Simulation summary

When a nanosheet of HfZrSn₂S₈ (Pm) (2-layer slab) is calculated with r2SCAN+D3(BJ), the harmonic average of the effective mass of holes over crystal directions is 0.429 m₀.